First-principles data

Task: estimate the DFT-PBEsol result for Pt_{Ir} (6-fold site) in Ir₃Ni₅Si₈ [Cm] (on 1 of 6 sublattice sites).
Answer: D(E) averaged from about 0.4 eV below to about 0.4 eV above EF 0.245 states/eV per atom

Q: What does DFT-PBEsol give for V_{Rb}⁰ in Rb₂CaAgF₆ [P4/mmm] (30-atom host supercell)?
A: The D(E) averaged from about 0.4 eV below to about 0.4 eV above EF is 0.231 states/eV per atom.

Q: What does DFT (r2SCAN) give for ScCu4In [F-43m] (remark: doubtful)?
A: The D(E) averaged from about 0.4 eV below to about 0.4 eV above EF is 0.200 states/eV per atom.

Q: What does DFT (r2SCAN) give for V_{Ge}⁰ in Y₃ZnGa₃Ge₂ [P31m] (27-atom host supercell)?
A: The D(E) averaged from about 0.4 eV below to about 0.4 eV above EF is 0.399 states/eV per atom.

Q: What does DFT (LDA) give for ordered In₀.₆Al₀.₄P [C2/m]?
A: The D(E) averaged from about 0.4 eV below to about 0.4 eV above EF is 0.443 states/eV per atom.

Task: estimate the DFT (r2SCAN) result for Y3Mn4Sn4 [Immm].
Answer: D(E) averaged from about 0.4 eV below to about 0.4 eV above EF 0.614 states/eV per atom, spin polarization near the Fermi level -53.90 % and maximum site-projected spin moment 4.034 μB

Task: estimate the r2SCAN+SOC result for LiCdTi2Al2Ga2 [Fmm2].
Answer: D(E) averaged from about 0.4 eV below to about 0.4 eV above EF 0.360 states/eV per atom

Q: What does SOGGA give for SrCr₄Se₈ [R3̄m]?
A: The D(E) averaged from about 0.4 eV below to about 0.4 eV above EF is 0.524 states/eV per atom, the spin polarization near the Fermi level is 85.69 % and the maximum site-projected spin moment is 2.724 μB.

Task: estimate the DFT (r2SCAN) result for gamma TiAl.
Answer: D(E) averaged from about 0.4 eV below to about 0.4 eV above EF 0.806 states/eV per atom

Q: What does r2SCAN+SOC give for Ti₃VPdSi₃ [Pm]?
A: The D(E) averaged from about 0.4 eV below to about 0.4 eV above EF is 0.843 states/eV per atom.

Task: estimate the hybrid DFT (HSE06) result for Pt_{Pd} in YPdAu₄ [R3m] (25% Pt doping).
Answer: D(E) averaged from about 0.4 eV below to about 0.4 eV above EF 0.363 states/eV per atom

Task: estimate the optB88-vdW result for Mg₅Zr₂Ta₂ [Immm].
Answer: D(E) averaged from about 0.4 eV below to about 0.4 eV above EF 0.700 states/eV per atom

Task: estimate the DFT (r2SCAN) result for Zn_{Pt}⁰ in PtZn₃ [Pm3̄m] (32-atom host supercell).
Answer: D(E) averaged from about 0.4 eV below to about 0.4 eV above EF 0.278 states/eV per atom

Task: estimate the r2SCAN+rVV10 result for BaSrTaNbO₆ [F4̄3m].
Answer: D(E) averaged from about 0.4 eV below to about 0.4 eV above EF 0.258 states/eV per atom

Task: estimate the MS-PBEl result for In_{Pd} (site 3 of 3) in La₂Pd₄GaAs₃ [C222] (on 1 of 12 sublattice sites).
Answer: D(E) averaged from about 0.4 eV below to about 0.4 eV above EF 0.412 states/eV per atom

Q: What does r2SCAN-L give for Cᵢ⁰ in Pd₈Si₂P [P1̄] (33-atom host supercell)?
A: The D(E) averaged from about 0.4 eV below to about 0.4 eV above EF is 0.321 states/eV per atom.

Task: estimate the DFT-PBEsol result for Pt_{Fe} (site 3 of 3) in Fe₃Co₂Pd [P4/mmm] (16.7% Pt doping).
Answer: D(E) averaged from about 0.4 eV below to about 0.4 eV above EF 0.917 states/eV per atom, spin polarization near the Fermi level -52.34 %, cell spin magnetic moment 21.58 μB and maximum site-projected spin moment 2.801 μB

Task: estimate the BLYP result for Lu_{Pt} in fct CoPt (on 1 of 16 sublattice sites).
Answer: D(E) averaged from about 0.4 eV below to about 0.4 eV above EF 1.226 states/eV per atom, spin polarization near the Fermi level -60.57 %, cell spin magnetic moment 33.41 μB and maximum site-projected spin moment 1.813 μB

Q: What does GAM give for V_{In}⁰ in AgZnIn [P3m1] (27-atom host supercell) (remark: doubtful)?
A: The D(E) averaged from about 0.4 eV below to about 0.4 eV above EF is 0.335 states/eV per atom.

Q: What does DFT-PBEsol give for NbCr₃C₄ [Pm3̄m]?
A: The D(E) averaged from about 0.4 eV below to about 0.4 eV above EF is 0.859 states/eV per atom, the spin polarization near the Fermi level is 43.05 % and the maximum site-projected spin moment is 1.399 μB.

Task: estimate the DFT-PBEsol result for Sb_{Ru} in L21 NbRu₂Al (6.25% Sb doping).
Answer: D(E) averaged from about 0.4 eV below to about 0.4 eV above EF 0.449 states/eV per atom

Q: What does optB88-vdW give for Zr₂TiPtSi₄ [Pm]?
A: The D(E) averaged from about 0.4 eV below to about 0.4 eV above EF is 0.516 states/eV per atom.

Task: estimate the HSE06+D3(BJ) result for P_{Se} (site 1 of 5) in Nb₂W₂S₃Se₅ [Pm] (on 1 of 10 sublattice sites).
Answer: D(E) averaged from about 0.4 eV below to about 0.4 eV above EF 0.308 states/eV per atom

Q: What does r2SCAN+D3(BJ)-ATM give for Ce substituting for Ti in epsilon-Ti2N [P42/mnm] (25% Ce)?
A: The D(E) averaged from about 0.4 eV below to about 0.4 eV above EF is 1.018 states/eV per atom.

Task: estimate the hybrid DFT (HSE06) result for Nb3WSeTe7 [Cm].
Answer: D(E) averaged from about 0.4 eV below to about 0.4 eV above EF 0.499 states/eV per atom

Q: What does HSE12s give for Al_{Pb} in Sc₂Pd₂Pb [P4/mbm] (on 1 of 6 sublattice sites)?
A: The D(E) averaged from about 0.4 eV below to about 0.4 eV above EF is 0.450 states/eV per atom.

Task: estimate the DFT (r2SCAN) result for V_{Ba}⁰ in Ba₂ZrRuO₆ [Fm3̄m] (30-atom host supercell).
Answer: D(E) averaged from about 0.4 eV below to about 0.4 eV above EF 0.153 states/eV per atom, spin polarization near the Fermi level -98.68 %, cell spin magnetic moment 8 μB and maximum site-projected spin moment 1.581 μB

Q: What does DFT (LDA) give for Ba₄Cu₃Zn [Pmm2]?
A: The D(E) averaged from about 0.4 eV below to about 0.4 eV above EF is 0.770 states/eV per atom.

Task: estimate the DFT (r2SCAN) result for Ba3Ag3AlCd2Ge6 [F222].
Answer: D(E) averaged from about 0.4 eV below to about 0.4 eV above EF 0.252 states/eV per atom and mixing energy relative to BaAgAlGe₂ and BaAgCdGe₂ in the I4̄m2 structure -8.641 meV per atom

Q: What does OFR2 give for O_{N} in La₂NiN₂ [I4/mmm] (on 1 of 10 sublattice sites) (remark: doubtful: the average over energy may be far from the value at the Fermi level itself, and can even change the other way)?
A: The D(E) averaged from about 0.4 eV below to about 0.4 eV above EF is 0.284 states/eV per atom.

Task: estimate the DFT-PBEsol result for Ta_{Nb} (site 2 of 2) in Nb₃SnS₆ [P6₃22] (on 1 of 12 sublattice sites).
Answer: D(E) averaged from about 0.4 eV below to about 0.4 eV above EF 0.327 states/eV per atom

Q: What does HISS give for MgLa₂Ir₄Si₃ [C222]?
A: The D(E) averaged from about 0.4 eV below to about 0.4 eV above EF is 0.416 states/eV per atom.